Computed values

Task: estimate the ωB97M-V//r2SCAN+rVV10 result for the reaction O-[C3H9Si]* + Al(iBu)3 → O-Al(iBu)2* + [C3H9Si]iBu (Al(iBu)3 = triisobutylaluminium) at a full inhibitor layer of (dimethylamino)trimethylsilane (bound by SiMe3(NMe2) + H* → SiC3H9* + C2H7N; 2.8 per nm²), less one molecule per cell, on amorphous SiO2 with 4.1 OH per nm² (1.45 nm² cell) (remark: not checked against measurements; one patch of a glass that a learned potential made; the slab has a lower form).
Answer: transition-state energy (relative to the separated reactants) 1.26 eV and activation barrier (from the adsorbed state) 2.48 eV

Task: estimate the HSE06-D3(BJ)//r2SCAN+rVV10 result for the reaction Hf(NMe2)4 → HfC8H24N4(H)* (in which the surface's O-H bond parts, with what it took from the surface in brackets; Hf(NMe2)4 = tetrakis(dimethylamido)hafnium) at a full inhibitor layer of p-toluidine (bound by toluidine + OH* → C7H8N* + H2O; 4.2 per nm²) on amorphous HfO2 with 6.7 OH per nm² (1.19 nm² cell) (remark: not checked against measurements; a higher saddle may lie on the way; one patch of a glass that a learned potential made).
Answer: transition-state energy (relative to the separated reactants) 2.53 eV and activation barrier (from the adsorbed state) 3.24 eV

Task: estimate the rev-vdW-DF2//r2SCAN+rVV10 result for the reaction HfCl4 → HfCl3* + Cl* at a full inhibitor layer of butanethiol (bound by BuSH → C4H9S* + ½ H2; 6.1 per nm²) on bare W(110) (1.48 nm² cell) (remark: not checked against measurements; the top may be a constrained point on the way into the layer).
Answer: transition-state energy (relative to the separated reactants) 3.80 eV and shift of the transition-state energy by the inhibitor (inhibited less uninhibited surface, each at its best site) 6.42 eV

Task: estimate the r2SCAN+rVV10 result for the reaction Ru(tmm)(CO)3 → Ru(tmm)(CO)2* + CO* (Ru(tmm)(CO)3 = tricarbonyl(trimethylenemethane)ruthenium) at a full inhibitor layer of butyltrihydroxysilane (bound by Si(nBu)(OH)3 → SiC4H11O3* + ½ H2; 5.4 per nm²) on bare Cu(111) (1.48 nm² cell) (remark: not checked against measurements; a surface atom is drawn up, over an unknown barrier; from a constrained structure, not a true saddle; its electronic state is in doubt; the reference layer relaxed to a lower form).
Answer: transition-state energy (relative to the separated reactants) 3.43 eV, activation barrier (from the adsorbed state) 3.80 eV and shift of the transition-state energy by the inhibitor (inhibited less uninhibited surface, each at its best site) 4.06 eV

Task: estimate the optB88-vdW//r2SCAN+rVV10 result for the reaction MoO2Cl2 → MoO2Cl* + Cl* at a full inhibitor layer of butyltrihydroxysilane (bound by Si(nBu)(OH)3 → SiC4H11O3* + ½ H2; 5.2 per nm²) on bare (110) face of molybdenum (1.54 nm² cell) (remark: not checked against measurements; the inhibitors move aside, over an unknown barrier; the reference layer relaxed to a lower form; the top may be a constrained point on the way into the layer).
Answer: transition-state energy (relative to the separated reactants) 1.36 eV

Task: estimate the HSE06-D3(BJ)//r2SCAN+rVV10 result for the reaction O-[C3H9Si]* + MoCl5 → O-MoCl4* + [C3H9Si]Cl at a full inhibitor layer of (dimethylamino)trimethylsilane (bound by SiMe3(NMe2) + H* → SiC3H9* + C2H7N; 2.8 per nm²) on hydroxylated wz-ZnO(0001) slab with a bridging OH surface density of 5.6 nm⁻² (1.44 nm² cell) (remark: not checked against measurements; a surface atom is drawn up, over an unknown barrier; its electronic state is in doubt; may be too low, as electrons probably enter the slab's coarsely sampled conduction band; other bonds change too; the polar slab has an unscreened field; the top may be a constrained point on the way into the layer).
Answer: transition-state energy (relative to the separated reactants) 1.30 eV

Q: What does ωB97M-V//r2SCAN+rVV10 give for the reaction O-H* + AlMe2(OiPr) → O-AlMe2* + iPrOH (AlMe2(OiPr) = isopropoxodimethylaluminium) at a full inhibitor layer of (dimethylamino)trimethylsilane (bound by SiMe3(NMe2) + H* → SiC3H9* + C2H7N; 2.7 per nm²) on amorphous Al2O3 surface bearing 7.2 OH groups per nm² (1.11 nm² cell) (remark: not checked against measurements; one patch of a glass that a learned potential made; the slab has a lower form; the top may be a constrained point on the way into the layer)?
A: The transition-state energy (relative to the separated reactants) is -0.34 eV, the activation barrier (from the adsorbed state) is 1.10 eV and the shift of the transition-state energy by the inhibitor (inhibited less uninhibited surface, each at its best site) is 1.99 eV.

Task: estimate the ωB97M-V//r2SCAN+rVV10 result for the reaction N-H* + HfCl4 → N-HfCl3* + HCl at a full inhibitor layer of butanethiol (bound by BuSH + NH2* → C4H9S* + NH3; 3.4 per nm²), less one molecule per cell, on NH2- and H-passivated Si(100)-(2×1) with one of each on every dimer and the NH2 groups lined up on a single side of the row (1.18 nm² cell) (remark: not checked against measurements; from a constrained structure, not a true saddle).
Answer: transition-state energy (relative to the separated reactants) 0.03 eV, activation barrier (from the adsorbed state) 1.67 eV and shift of the transition-state energy by the inhibitor (inhibited less uninhibited surface, each at its best site) 0.55 eV

Q: What does rev-vdW-DF2//r2SCAN+rVV10 give for the reaction [C6H6N]* + TiI4 → I* + [C6H6N]TiI3* at a full inhibitor layer of aniline (bound by aniline → C6H6N* + ½ H2; 4.5 per nm²), less one molecule per cell, on clean TiN(100) surface (1.78 nm² cell) (remark: not checked against measurements)?
A: The transition-state energy (relative to the separated reactants) is 0.36 eV.

Task: estimate the HSE06-D3(BJ)//r2SCAN+rVV10 result for the reaction Ru(tmm)(CO)3 → Ru(tmm)(CO)2* + CO (Ru(tmm)(CO)3 = tricarbonyl(trimethylenemethane)ruthenium) at a full inhibitor layer of pyridine (bound by pyridine → C5H4N* + H*; 2.0 per nm²), less one molecule per cell, on amorphous MoO3 slab with a surface OH density of 4.1 per nm², modeling the native oxide on molybdenum (1.46 nm² cell) (remark: not checked against measurements; from a constrained structure, not a true saddle; one patch of a glass that a learned potential made).
Answer: transition-state energy (relative to the separated reactants) 1.16 eV, activation barrier (from the adsorbed state) 1.95 eV and shift of the transition-state energy by the inhibitor (inhibited less uninhibited surface, each at its best site) 0.13 eV

Task: estimate the r2SCAN+rVV10 result for the reaction MoCl5 → MoCl4* + Cl* at a full inhibitor layer of acetic acid (bound by AcOH + OH* → C2H3O2* + H2O; 3.4 per nm²), less one molecule per cell, on native oxide of tungsten, modeled as amorphous WO3 with 4.1 OH per nm² (1.46 nm² cell) (remark: not checked against measurements; a higher saddle may lie on the way; an unconfirmed saddle; one patch of a glass that a learned potential made).
Answer: transition-state energy (relative to the separated reactants) -0.61 eV, activation barrier (from the adsorbed state) 0.48 eV and shift of the transition-state energy by the inhibitor (inhibited less uninhibited surface, each at its best site) 0.12 eV

Q: What does HSE06-D3(BJ)//r2SCAN+rVV10 give for the reaction Si-H* + MoF6 → Si-F* + MoHF5 on Si0.5Ge0.5(100)-(2×1), with one H on each dimer atom (1.22 nm² cell) (remark: r2SCAN+rVV10 missed its lab check on barriers; one random arrangement of the alloy; the path was followed in a higher electronic state)?
A: The transition-state energy (relative to the separated reactants) is 0.31 eV.

Task: estimate the r2SCAN+rVV10 result for the reaction [C4H9S]* + MoO2Cl2 → Cl* + [C4H9S]MoO2Cl at a full inhibitor layer of butanethiol (bound by BuSH → C4H9S* + ½ H2; 7.0 per nm²), less one molecule per cell, on bare Rh(111) (0.99 nm² cell) (remark: not checked against measurements; from a constrained structure, not a true saddle; r2SCAN+rVV10's magnetism here may be an artefact; the reference layer relaxed to a lower form; the top may be a constrained point on the way into the layer).
Answer: transition-state energy (relative to the separated reactants) 0.89 eV

Q: What does optB88-vdW//r2SCAN+rVV10 give for the reaction Ru(tmm)(CO)3 → Ru(tmm)(CO)2* + CO* (Ru(tmm)(CO)3 = tricarbonyl(trimethylenemethane)ruthenium) at a full inhibitor layer of imidazole (bound by imidazole → C3H3N2* + ½ H2; 4.4 per nm²), less one molecule per cell, on bare (0001) face of ruthenium (1.57 nm² cell) (remark: not checked against measurements; the inhibitors move aside, over an unknown barrier; the top may be a constrained point on the way into the layer)?
A: The transition-state energy (relative to the separated reactants) is 0.13 eV and the shift of the transition-state energy by the inhibitor (inhibited less uninhibited surface, each at its best site) is 3.28 eV.

Task: estimate the HSE06-D3(BJ)//r2SCAN+rVV10 result for the reaction O-H* + MoCl5 → O-MoCl4* + HCl at a full inhibitor layer of trimethoxy(propyl)silane (bound by Si(nPr)(OMe)3 + H* → SiC5H13O2* + CH4O; 2.3 per nm²), less one molecule per cell, on hydroxylated m-ZrO2(-111) surface (4.5 bridging OH/nm²) (1.33 nm² cell) (remark: not checked against measurements; other bonds change too).
Answer: transition-state energy (relative to the separated reactants) -2.83 eV, shift of the transition-state energy by the inhibitor (inhibited less uninhibited surface, each at its best site) -0.39 eV, reaction energy (from the separated reactants to the adsorbed products) -3.17 eV and reaction energy (from the separated reactants to the separated products) -3.02 eV

Q: What does rev-vdW-DF2//r2SCAN+rVV10 give for the reaction O-H* + Ru(tmm)(CO)3 → O-Ru(CO)3(tmm·H)* (Ru(tmm)(CO)3 = tricarbonyl(trimethylenemethane)ruthenium) at a full inhibitor layer of pyridine (bound by pyridine → pyridine*; 1.9 per nm²), less one molecule per cell, on amorphous-like RuO2 layer on Ru(0001) with 3.8 surface OH per nm² (modelling Ru's native oxide) (1.57 nm² cell) (remark: not checked against measurements; from a constrained structure, not a true saddle; its electronic state is in doubt; one patch of a glass that a learned potential made; the true top may be higher)?
A: The transition-state energy (relative to the separated reactants) is 0.05 eV and the shift of the transition-state energy by the inhibitor (inhibited less uninhibited surface, each at its best site) is -0.06 eV.